DFT-PBEsol predicts that SnSi2 (space group I4/mmm) (at 3 GPa) has a density of 5.348 g cm⁻³, an average nearest-neighbor distance ⟨dNN⟩ of 2.655 Å and a minimum distance from Sn to any other atom of 2.962 Å.
DFT-PBEsol predicts that BaPbZr₂O₆ (space group Pmm2) has a CBM effective mass of 0.68 m0.
DFT-PBEsol gives MgFBr (space group P63/mmc) (-1.2% uniaxial strain along [1-100]) a CBM effective mass of 0.37 m0.
MACE-MPA-0 (machine-learned potential) gives La2MoN2O2 (space group P-6m2) a min. optical phonon freq. at Γ (imag. as negative) of 11.18 cm-1.
HSE06+D3(BJ) gives Cs₂ClBr (space group P4/mmm) a theoretical energy gap of 5.6 eV.
HSE06+D3(BJ) predicts that ringwoodite (Mg₂SiO₄) ([001]–[110] shear strain: +1.8%) has a theoretical energy gap of 6.6 eV. Measurements on unstrained Mg2SiO4 (forsterite, Pnma) find a band gap of 8.4 eV (single crystal).
DFT-HSE06 gives α-LiAlO2 (space group R-3m) (-1.2% biaxial strain in the (0001) plane) a theoretical energy gap of 8.7 eV.
DFT-r2SCAN predicts that La₂LuAlO₆ (space group C2/m) (under uniaxial strain of -1.6% in the [001] direction) has a directionally averaged hole effective mass (harmonic mean) of 1.442 m0, a strain-induced change in total energy of 2.850 meV atom⁻¹ and a uniaxial stress (+ tensile, − compressive) of -4.275 GPa.